DFT results

Crystal, Space group, Case, Method, Remark, Result, experiment
WP (tungsten phosphide), P-6m2, "point defect V(W) (q = 0), 36-atom cell, W-rich", LDA, doubtful: it includes the strain energy of another functional's geometry, formation energy 1.46 eV, -
Nb4CoP, P4/mcc, "point defect V(P) (q = 0), 24-atom cell, from the pure elements", PBEsol, doubtful: it includes the strain energy of another functional's geometry, formation energy 3.45 eV, -
alpha-molybdenum ditelluride, -, -, rev-vdW-DF2, doubtful: two programs disagree under rev-vdW-DF2, harmonic average of the effective mass of holes over crystal directions 1.357 m0, -
B3 beryllium selenide, -, -, GW (G₀W₀@PBE), -, calculated energy band gap 3.70 eV, band gap = 4.2 eV
CdHgBe2S4(11-20), P3m1, 9.3 Å film, PBE+D3(BJ), -, E_vac − E_VBM 5.41 eV, -
zinc-blende germanium carbide, F-43m, -, r2SCAN+rVV10, -, Hill shear modulus 158.9 GPa; Hill-averaged Young's modulus 376.1 GPa; νH 0.183; longitudinal sound velocity vl (polycrystalline) 8.380 km/s; shear sound speed (polycrystalline) 5.218 km/s; Debye temperature (elastic) 747.0 K, -
Ti6GaAl5, C2/m, "point defect Ga(Al) (q = 0) (site 1 of 3), 36-atom cell", r2SCAN, -, DOS within ~0.4 eV of EF 0.753 states/eV per atom, -
NbMoWReS8, Pmm2, -, LDA, -, DOS within ~0.4 eV of EF 0.382 states/eV per atom, -
GaSb (gallium antimonide), -, "point defect Sn(Sb), 1 in 16", HSE03, doubtful, total spin magnetic moment of the cell 1.001 μ_B, -
BiSbSTe2, -, "Sn substituting for Bi in a sheet, 1 in 4", PBEsol, -, work function Φ 4.92 eV, -
RhCoAl2(110), P4/mmm, 8.3 Å film, WC, -, DOS within ~0.2 eV of EF 0.528 states/eV per atom; degree of spin polarisation around EF -17.89 %; maximum local spin moment 0.396 μ_B, -
4H-ZnS, P63mc, "(11-20) surface, 3.8 Å film", r2SCAN, -, E_vac − E_CBM 2.90 eV, "ZnS (cubic, F-43m): electron affinity = 3.9 eV (298 K)"
Ca3GeO, Imma, "point defect Sb(Ge), 1 in 6", PBEsol, -, energy of substitution -0.53 eV, -
TaNbO5, Pmc2_1, -, revPBE, doubtful: it includes the strain energy of another functional's geometry, formation energy -2.62 eV per atom, -
ordered Sn0.5Ge0.5O2, Cmmm, -, PBEsol, -, V/N 10.8 Å³/atom, -
Nb, Im-3m, "(111) surface, 8.6 Å film", ADP (force field), -, E_surf 2.03 J/m2, "Nb (Im-3m): mean surface energy = 2.1 J/m² (high temperature, near melting point)"
ordered Sn0.5Ge0.5Se, Pmc2_1, "two-dimensional crystal, 3 layers", MS2, doubtful, E_vac − E_VBM 3.91 eV, -
HfZrVSe6, -, two-dimensional crystal, LDA, doubtful: it includes the strain energy of another functional's geometry, formation energy -1.04 eV per atom, -
RuO2 (ruthenium dioxide), I4_1/amd, "(110)-oriented surface, 5.4 Å film", PW91, -, DOS within ~0.2 eV of EF 1.091 states/eV per atom, -
layered hexagonal aluminum nitride, -, -, LDA, doubtful: it includes the strain energy of another functional's geometry, formation energy -1.68 eV per atom, "AlN (hexagonal, P63mc): formation enthalpy = -318 kJ/mol (298 K)"
MgZnSiO4, I2_12_12_1, "point defect V(Zn) (q = 0), 28-atom cell, from the pure elements", LDA, doubtful: it includes the strain energy of another functional's geometry, formation energy 7.10 eV, -
Ag (silver), -, -, r2SCAN, doubtful, DOS within ~0.4 eV of EF 0.298 states/eV per atom, -
ordered Ge2.5Si0.5N4, Pm, "point defect In(Ge) (site 3 of 5), 20% In", PBEsol, -, calculated maximum gap around the Fermi energy 1.660 eV; calculated HOMO-LUMO energy gap ΔEHL 0.000 eV, -
rock-salt AgCl, Fm-3m, "(001) surface, 16.3 Å film", HSE06@PBE, -, E_vac − E_CBM 4.17 eV, AgCl (Fm-3m): electron affinity = 3 eV
monoclinic ZrO2, P21/c, "(001) surface, 7.8 Å film", LDA, -, E_vac − E_VBM 7.53 eV, -
LaRhGe3(100), I4mm, 4.5 Å film, r2SCAN, doubtful, DOS within ~0.2 eV of EF 0.666 states/eV per atom, -
GaAlO3, Cm, "N substituting for O (next to 3 Ga), 8.33% N", PBEsol, -, total spin magnetic moment of the cell 0.999 μ_B; maximum local spin moment 0.547 μ_B, -
Sn3N4, I41/amd, "Ga substituting for Sn (4-fold site), 1 in 12", r2SCAN, -, lattice parameter a 6.356 angstrom; cell parameter along the c axis 9.033 angstrom; average distance from the dopant site to its 4 nearest neighbors 2.024 angstrom; atomic volume change ΔΩ/Ω0 -1.378 %, -
TiWNi4, C2/m, "(100) surface, 7.7 Å film", PBEsol, -, average nearest-neighbor distance 2.493 angstrom; z_max − z_min of the slab's atomic positions 6.352 angstrom; shortest nearest-neighbor distance 2.479 angstrom, -
BiSbO2Br2, Imma, -, PBE+D3(BJ), -, formation energy -1.27 eV per atom, -
WMoS3Se, Cm, "two-dimensional crystal, 1 layer", PBE0@PBE, doubtful, E_vac − E_VBM 6.42 eV, -
ZrMoCS, P-6m2, "point defect P(S) (next to 6 Mo), 25% P", PBEsol, -, DOS within ~0.4 eV of EF 0.472 states/eV per atom, -